Computed values

formula; space group; system; functional; theoretical band gap [eV]
tetragonal Cs2TeF4Br2; I4/mmm; -; HSE12; 3.68
orthorhombic SiH3Br; Cmc21; pressure: 1 GPa; DFT (LDA); 3.63